Crystal	Space group	Method	Bulk modulus [GPa]
Cu3NaO4	Pm-3n	r²SCAN	173
Ni5Mn2O8	Immm	r²SCAN	179
Y2Se3	R-3m	r²SCAN+rVV10	32
Sc2AsSe	R-3m	r²SCAN	88
Ru2Bi2O7	Fd-3m	r²SCAN	189
Cd3AsI3	Cmc2_1	r²SCAN+rVV10	20
V2SnBr6	P312	r²SCAN+rVV10	22
Ga2Cu3Ni6Si	P-3m1	r²SCAN	194
half-Heusler PdTiGe	-	r²SCAN	148
Zr3TiWMnGe3	Immm	r²SCAN	138
Sn2TiCd2O8	C2/m	r²SCAN	110
Ga15Si2N15	R3m	r²SCAN	180
Al3CuHf2	P6_3/mmc	r²SCAN	131
Pd5Co	Cmmm	r²SCAN	180
ordered In0.5Al0.5Sb	P-4m2	r²SCAN+rVV10	52
WLi4O5	P-1	r²SCAN+U	94